Formula, Symmetry, System, Functional, Remark, Result
RuB2-type osmium diboride, -, "neutral H_i defect, simulation box of 24 atoms", DFT-r2SCAN, -, DOS within ~0.4 eV of EF 0.213 states/eV per atom
C54-titanium disilicide(001) surface, -, 10.6 Å thin film, DFT-PBE, -, DOS within ~0.2 eV of EF 0.591 states/eV per atom
Sr2MgWO6, I4/m, "(100) surface, 11.1 Å film", DFT (LDA), doubtful: it includes the strain energy of another functional's geometry, E_surf 1.69 J/m2
hexagonal ordered Si0.5Ge0.5, "P63/mmc, #194", -, DFT-PBEsol, -, V/N 21.4 Å^3/atom
monoclinic magnesium metagermanate(100) surface, "C2/m, #12", 11.6 Å thin film, DFT-PBE, -, E_surf 0.63 J/m2
tetragonal BaMn2P2(101) surface, "I4/mmm, #139", 10.8 Å thin film, PET-OMat-S (machine-learned potential), -, E_surf 1.07 J/m2
monoclinic sodium hydroxide, -, "Sr_Na defect, 1 out of 16", DFT-PBEsol, doubtful: the cell isn't fully relaxed, total spin moment per cell 0.090 μ_B; largest single-site spin moment (m_max) 0.001 μ_B
trigonal HfSSe, "P3m1, #156", "2D slab, layer count 5", DFT-r2SCAN, doubtful, conduction band minimum below the vacuum level 5.19 eV